Simulation summary

We ran HSE06-D3(BJ)//r2SCAN+rVV10 on the etch step (*Si)3SiCl + HF(g) → (*Si)2SiClF + *SiH (HF breaking the Si-Si back bond) on Si(111), with one Cl on each top Si atom (1.15 nm² cell) (remark: r2SCAN+rVV10 missed its lab check on barriers; a higher saddle may lie on the way; other bonds change too) and found that its activation barrier (from the adsorbed state) is 2.51 eV, its transition-state energy (relative to the separated reactants) is 2.38 eV and its reverse barrier is 1.98 eV.

We ran r2SCAN+rVV10 on the reaction MoCl4* + H2 → MoHCl3* + HCl on methylated amorphous SiO2 (a model of SiOCH), with 2.8 Si-CH3 and 1.4 OH per nm², carrying the product of O-H* + MoCl5 → O-MoCl4* + HCl (1.45 nm² cell) (remark: not checked against measurements; from a constrained structure, not a true saddle; one patch of a glass that a learned potential made; the reference surface relaxed to a lower form; the slab may have a lower form) and found that its activation barrier (from the adsorbed state) is 0.77 eV and its transition-state energy (relative to the separated reactants) is 0.74 eV.